Calculated properties

formula	case	functional	remark	energy change from the stoichiometric interface (relative to N2 at 0 K, uncorrected) [eV per N added]
Pca2_1 Hf₀.₅Zr₀.₅O₂(001) ferroelectric capacitor with RuAl(110) top and bottom electrodes in short circuit	d = 8 cation planes, ordered, CsCl-type RuAl strained to the film, ideal abrupt interfaces, one domain, P counted from cubic fluorite, top-interface coverage of 1/2 added N per outermost cation, polarized toward the top interface	PBEsol on r²SCAN+rVV10 geometries	not checked against measurements; includes any change in the interface's reconstruction	-1.37
Rh(111)/Pca2_1-Hf₀.₅Zr₀.₅O₂(111)/Rh(111) junction in short circuit	6 cation planes thick, ordered alloy, fcc Rh strained to fit the film, abrupt single-domain model, polarization counted from cubic fluorite, with 1/2 N added for each outermost cation at its top interface, polarized toward the top interface	LDA on r²SCAN+rVV10 geometries	not checked against measurements; includes any change in the interface's reconstruction	-0.65
short-circuited W(110)/wurtzite Al₀.₆₇Sc₀.₃₃N(0001)/W(110) capacitor	8 cation planes thick, ordered alloy with zigzag chains of the rarer cation, bcc W strained to fit the film, abrupt single-domain model, with 2/3 N added for each outermost cation at its top interface, polarized away from the top interface	PBEsol on r²SCAN+rVV10 geometries	not checked against measurements; an electrode reconstructed; includes any change in the interface's reconstruction	-0.64